DFT results

1. monoclinic AlB2GaP4(010) slab [Cm], 3.5 Å thick film: BEEF-vdW calculated band gap 1.69 eV
2. SbVS4 [P2/m], sheet, 1 layer: r2SCAN+rVV10 (remark: doubtful: it includes the strain energy of another functional's geometry) energy of formation -0.57 eV per atom
3. trigonal CdHg2S6Zn3 [P3m1], Cd_i (q = 0) center, 48-site supercell, all Δμ = 0 relative to the elemental phases: TM (remark: doubtful: it includes the strain energy of another functional's geometry) defect formation energy 0.58 eV
4. tetragonal AuGaMg6(100) slab [I4/mmm], 4.9 Å thick film: AM05 (remark: doubtful: it includes the strain energy of another functional's geometry) surface energy 0.82 J/m²
5. orthorhombic FOV(100) slab [Pnma], 10.5 Å thick film: MS1 ionization potential 4.93 eV
6. tetragonal AlGe3Ir4Sr2 [P-4m2], V_Ge (q = 0) center (4-fold site), 30-site supercell, all Δμ = 0 relative to the elemental phases: TM (remark: doubtful: it includes the strain energy of another functional's geometry) defect formation energy 3.14 eV
7. MnCo2Ge [Fm-3m], W substituting for Mn, 1 in 8: DFT (LDA) density of states within about 0.4 eV of the Fermi level 0.692 states/eV per atom, spin polarisation near the Fermi level -9.46 %, net spin moment of the cell 38.36 μB, largest spin moment on one atom 2.983 μB
8. matlockite-type FIPb, nanosheet, layer number N = 1: GW (G₀W₀@r2SCAN) calculated band gap 4.04 eV
9. trigonal Fe5Ge [P-3m1], V_Fe (q = 0) center (next to 11 Fe and 3 Ge), iron-rich, 36 atoms/cell: PET-OMat-S (machine-learned potential) defect formation energy 0.92 eV
10. triclinic AlPSe2Te2 [P1]: SCAN mean electron mass 0.56 electron masses
11. 1T-HfSe2: rev-vdW-DF2 energy of formation -1.35 eV per atom
12. Pt2Si [P31m]: mBEEF density of states within about 0.4 eV of the Fermi level 0.209 states/eV per atom
13. monoclinic CaMg5Se6(010) slab [C2/m], 17.6 Å thick film: N12 calculated band gap 0.95 eV
14. chalcopyrite AlCuS2, Pt_Cu center, 1-in-8 replacement: DFT-PBEsol net spin moment of the cell 1 μB, largest spin moment on one atom 0.385 μB
15. cubic H6Li2Pt(111) slab [Fm-3m], 3.8 Å thick film: DFT-HSE06 calculated band gap 4.84 eV
16. cubic AgCuInSc(110) slab [F-43m], 6.9 Å thick film: AM05 density of states within about 0.2 eV of the Fermi level 0.687 states/eV per atom
17. Rh8Cu [I4/mmm], (110) surface, 22.6 Å film: BEEF-vdW density of states within about 0.2 eV of the Fermi level 1.781 states/eV per atom
18. monoclinic Ge3Si [C2], Ga_Si center (next to 3 Ge and 1 Si), 1-in-6 replacement: DFT-HSE06 substitution energy 0.53 eV
19. trigonal Ge5Si [P31m], As_Si center, x_As = 16.7%: DFT-PBEsol calculated gap between filled and empty levels 0.000 eV
20. orthorhombic Cs2F8MgTl2Zn [Amm2]: DFT-HSE06 energy of mixing from CsMgTlF4 and CsZnTlF4 in the I4mm structure 0.538 meV/atom
21. triclinic Te4Tl4Zr [P-1]: DFT-HSE06 calculated band gap 0.88 eV
22. monoclinic Cd2HgS3 [Cm], P_S center (site 2 of 6), 1-in-18 replacement: DFT-r2SCAN substitution energy 2.33 eV
23. β-W-type InNb3, W_In center, 1-in-8 replacement: DFT-HSE06 density of states within about 0.4 eV of the Fermi level 0.910 states/eV per atom
24. triclinic BrI3Ra [P1]: MS2 (remark: doubtful: it includes the strain energy of another functional's geometry) energy of mixing from RaI4 and RaBr4 in the P-1 structure -23.81 meV/atom